DFT results

| formula | space group | theory | remark | result |
|---|---|---|---|---|
| MnCuPt₈ | P4/m, #83 | r²SCAN | not the ground state | density 18.73 g/cm³; mean distance to the nearest neighbour 2.722 Å; lattice constant a 6.173 Å; lattice constant c 3.907 Å; mean distance from Cu to its 12 nearest neighbours 2.755 Å; mean distance from Mn to its 12 nearest neighbours 2.756 Å |
| LaPt₂Zn₂ | P4/mmm, #123 | GGA-PBEsol | - | resistivity at 300 K 19.5 μΩ cm |